DFT results

formula & case & method & center–ligand internuclear distance R(Os–S) [angstrom] & S–Os–S angle [°] \\
\hline
gaseous OsS2⁺ & doublet, cation of: osmium disulfide & ωB97X-D3(BJ) & 2.008 & 110 \\